First-principles data

Q: What does DFT (PBEsol) give for Al2AsP (space group P-4m2) (remark: doubtful)?
A: The average electronic part of the relative permittivity is 8.934 and the orientationally averaged refractive index in the long-wavelength limit is 2.989.

Q: What does DFT (PBEsol) give for HfZrTi2O8 (space group Imm2)?
A: The average electronic part of the relative permittivity is 6.288 and the orientationally averaged refractive index in the long-wavelength limit is 2.508.

Q: What does DFT (r2SCAN) give for TiGeO4 (space group Cmmm)?
A: The average electronic part of the relative permittivity is 5.380 and the orientationally averaged refractive index in the long-wavelength limit is 2.319.

Task: estimate the DFT (PBEsol) result for Ge2SnSiO8 (space group Pmmm).
Answer: average electronic part of the relative permittivity 4.281

Q: What does DFT (PBEsol) give for Li4ZrTiO6 (space group C2)?
A: The average electronic part of the relative permittivity is 4.713 and the orientationally averaged refractive index in the long-wavelength limit is 2.171.

Task: estimate the DFT (PBE) result for YTaO4 (space group C2/m).
Answer: average electronic part of the relative permittivity 4.037 and orientationally averaged refractive index in the long-wavelength limit 2.009

Q: What does DFT (PBE) give for tetragonal PbTiO3?
A: The average electronic part of the relative permittivity is 6.152 and the orientationally averaged refractive index in the long-wavelength limit is 2.480.
In experiments on it, the electronic permittivity is 7 (300 K) and the refractive index is 2.75 (tetragonal, at 589 nm).

Task: estimate the DFT (PBEsol) result for Al4AsP3 (space group P-43m) (remark: doubtful).
Answer: average electronic part of the relative permittivity 8.605 and orientationally averaged refractive index in the long-wavelength limit 2.933